Computed values

hexagonal 2H-MoTe₂ (P63/mmc) with Te sites 1% occupied by F (2.6×10²⁰ dopants/cm³) (no SOC, bulk layered, periodic neutral dopants at the undoped r2SCAN+rVV10 lattice constants, m site) was studied in TASK on r²SCAN+rVV10 geometries (remark: not checked against measurements; another form is close in energy, and other methods may prefer it), where its Ec(K) − E_CBM in the undoped host equals 0.026 eV, its change on doping in the energy of the conduction valley at K relative to the band edge equals -0.028 eV, its undoped-host depth of the valence-band extremum at K below the valence-band edge equals 0.040 eV and its doped-minus-undoped depth of the valence valley at K below the valence band edge equals 0.008 eV. 2H-MoS₂:Zr (P63/mmc, 12.5% Mo-site substitution, [Zr] = 2.3×10²¹ cm⁻³) (layered bulk, neutral dopants in a periodic supercell, undoped r2SCAN+rVV10 lattice parameters, without SOC) was studied in LAK on r²SCAN+rVV10 geometries (remark: not checked against measurements), where its Ec(K) − E_CBM in the undoped host equals 0.039 eV.